At the rev-vdW-DF2 level, O₃ on clean RuO₂(110) (intact molecule, surface coverage 0.85 nm^-2) (remark: at best metastable, as a reacted form is lower in r2SCAN+rVV10) shows a shortest adsorbate–surface O–Ru distance of 1.94 Å.